Computed values

With DFT-PBEsol, we obtain for La₂Cu₄ZnHg₃ in No. 21 a mass density of 10.14 g/cm³, an average nearest-neighbor distance of 2.629 angstrom, a unit-cell parameter a of 5.890 angstrom, a b of 11.27 angstrom, a length of lattice vector c of 5.913 angstrom and a mean interatomic distance between zinc and its 4 nearest neighbouring atoms of 2.562 angstrom. Calculations on TiCuPt in No. 194 with DFT-r2SCAN yield a mass density of 11.58 g/cm³, an average nearest-neighbor distance of 2.567 angstrom, a unit-cell parameter a of 4.412 angstrom, a length of lattice vector c of 5.212 angstrom and an avg. NN distance at the Cu site (14 neighbors) of 2.825 angstrom. Calculations on TaNi₂Al in No. 71 with DFT-r2SCAN yield a mass density of 10.34 g/cm³, an average nearest-neighbor distance of 2.568 angstrom and a mean interatomic distance between tantalum and its 8 nearest neighbouring atoms of 2.570 angstrom. Calculations on TaNiSi in No. 189 with DFT-r2SCAN yield a mass density of 11.12 g/cm³, an average nearest-neighbor distance of 2.429 angstrom, a unit-cell parameter a of 6.146 angstrom, a length of lattice vector c of 3.668 angstrom and an avg. NN distance at the Ta site (15 neighbors) of 2.855 angstrom. With DFT-r2SCAN, we obtain for ordered Nb₀.₅Ta₀.₅Mo₂ in No. 65 a mass density of 11.14 g/cm³, an average nearest-neighbor distance of 2.746 angstrom, a unit-cell parameter a of 4.511 angstrom, a b of 9.634 angstrom, a length of lattice vector c of 4.511 angstrom and an avg. NN distance at the Ta site (8 neighbors) of 2.791 angstrom. With DFT-HSE06, we obtain for Sr₂Mg₄BiSb₃ in No. 38 a mass density of 4.730 g/cm³, an average nearest-neighbor distance of 3.036 angstrom, a unit-cell parameter a of 6.363 angstrom, a b of 6.364 angstrom, a length of lattice vector c of 14.68 angstrom and a mean interatomic distance between bismuth and its 4 nearest neighbouring atoms of 2.936 angstrom. With r2SCAN+D3(BJ), we obtain for Al4SeS5 in Cm a mass density of 2.877 g/cm³, an average nearest-neighbor distance of 2.279 angstrom, a unit-cell parameter a of 19.00 angstrom, a b of 3.591 angstrom, a length of lattice vector c of 6.214 angstrom and a β (conventional cell) of 109.0 deg. With DFT-PBEsol, we obtain for NbFe₂ in No. 139 a mass density of 8.644 g/cm³, an average nearest-neighbor distance of 2.546 angstrom, a unit-cell parameter a of 3.033 angstrom, a length of lattice vector c of 8.544 angstrom and an avg. NN distance at the Fe site (12 neighbors) of 2.692 angstrom. Calculations on cobalt digermanide (CoGe₂) in No. 225 with DFT-r2SCAN yield a mass density of 7.719 g/cm³, an average nearest-neighbor distance of 2.425 angstrom, a unit-cell parameter a of 5.601 angstrom and an avg. NN distance at the Ge site (4 neighbors) of 2.425 angstrom. Measurements on CoGe2 (face-centered orthorhombic) find a density of 7.5 g/cm³. With DFT-r2SCAN, we obtain for Hg₄SSe₂Te in No. 160 a mass density of 7.732 g/cm³, an average nearest-neighbor distance of 2.654 angstrom, a unit-cell parameter a of 4.395 angstrom, a length of lattice vector c of 43.14 angstrom and an avg. NN distance at the Hg site (4 neighbors) of 2.696 angstrom. With DFT-PBEsol, we obtain for Li2PdSb in F-43m a mass density of 6.447 g/cm³, an average nearest-neighbor distance of 2.726 angstrom, a unit-cell parameter a of 6.294 angstrom and an avg. NN distance at the Pd site (8 neighbors) of 2.726 angstrom. Calculations on Sn₂Se in No. 194 with DFT-r2SCAN yield a mass density of 6.599 g/cm³, an average nearest-neighbor distance of 2.957 angstrom, a unit-cell parameter a of 3.775 angstrom, a length of lattice vector c of 12.90 angstrom and an avg. NN distance at the Sn site (6 neighbors) of 3.119 angstrom. With DFT-r2SCAN, we obtain for Hg3Be3Se4Te2 in P3m1 a mass density of 6.689 g/cm³, an average nearest-neighbor distance of 2.406 angstrom, a unit-cell parameter a of 4.083 angstrom, a length of lattice vector c of 20.63 angstrom and an avg. NN distance at the Hg site (4 neighbors) of 2.681 angstrom. With DFT-r2SCAN, we obtain for ZrPtIn₅ in No. 123 a mass density of 9.198 g/cm³, an average nearest-neighbor distance of 2.872 angstrom, a unit-cell parameter a of 4.627 angstrom, a length of lattice vector c of 7.254 angstrom and an avg. NN distance at the Pt site (8 neighbors) of 2.770 angstrom. With DFT-r2SCAN, we obtain for TiAu2Cu in P4mm a mass density of 13.22 g/cm³, an average nearest-neighbor distance of 2.692 angstrom, a unit-cell parameter a of 3.265 angstrom, a length of lattice vector c of 5.955 angstrom and an avg. NN distance at the Ti site (12 neighbors) of 2.863 angstrom. With DFT-r2SCAN, we obtain for LaSb₂O₄I in No. 123 a mass density of 6.472 g/cm³, an average nearest-neighbor distance of 2.401 angstrom, a unit-cell parameter a of 3.905 angstrom, a length of lattice vector c of 9.648 angstrom and an avg. NN distance at the Sb site (4 neighbors) of 2.188 angstrom. Calculations on La2ZnO4 in I4/mmm with DFT-r2SCAN yield a mass density of 6.596 g/cm³, an average nearest-neighbor distance of 2.237 angstrom, a unit-cell parameter a of 4.060 angstrom, a length of lattice vector c of 12.44 angstrom and an avg. NN distance at the Zn site (4 neighbors) of 2.030 angstrom. With DFT-r2SCAN, we obtain for Ba₂Al₂O₅ in No. 121 a mass density of 5.231 g/cm³, an average nearest-neighbor distance of 1.952 angstrom, a unit-cell parameter a of 5.621 angstrom, a length of lattice vector c of 8.212 angstrom and a mean interatomic distance between aluminum and its 5 nearest neighbouring atoms of 1.985 angstrom. With DFT-r2SCAN, we obtain for SrAgSi in P63/mmc a mass density of 4.898 g/cm³, an average nearest-neighbor distance of 2.808 angstrom, a unit-cell parameter a of 4.334 angstrom, a length of lattice vector c of 9.317 angstrom and an avg. NN distance at the Ag site (3 neighbors) of 2.502 angstrom. Calculations on GaAlO3 in Cm with DFT-r2SCAN yield a mass density of 3.645 g/cm³, an average nearest-neighbor distance of 1.783 angstrom, a unit-cell parameter a of 8.379 angstrom, a b of 5.408 angstrom, a length of lattice vector c of 2.910 angstrom and a β (conventional cell) of 90.02 deg. With DFT-r2SCAN, we obtain for Au₅AgSi in No. 123 a mass density of 15.13 g/cm³, an average nearest-neighbor distance of 2.660 angstrom, a unit-cell parameter a of 4.193 angstrom, a length of lattice vector c of 6.997 angstrom and an avg. NN distance at the Si site (8 neighbors) of 2.553 angstrom. Calculations on MoTi₃Si₄ in No. 25 with DFT-r2SCAN yield a mass density of 4.960 g/cm³, an average nearest-neighbor distance of 2.614 angstrom, a unit-cell parameter a of 3.008 angstrom, a b of 8.140 angstrom, a length of lattice vector c of 4.811 angstrom and an avg. NN distance at the Mo site (12 neighbors) of 2.748 angstrom. With DFT-r2SCAN, we obtain for TlPbGaBr₆ in No. 143 a mass density of 5.430 g/cm³, an average nearest-neighbor distance of 2.678 angstrom, a unit-cell parameter a of 7.259 angstrom, a length of lattice vector c of 6.437 angstrom and a mean distance between the Br site and its first-shell neighbors of 2.561 angstrom. Calculations on Pt2IrZn in Cmmm with DFT-r2SCAN yield a mass density of 18.55 g/cm³, an average nearest-neighbor distance of 2.728 angstrom, a unit-cell parameter a of 5.538 angstrom, a b of 7.630 angstrom, a length of lattice vector c of 2.745 angstrom and an avg. NN distance at the Ir site (12 neighbors) of 2.737 angstrom.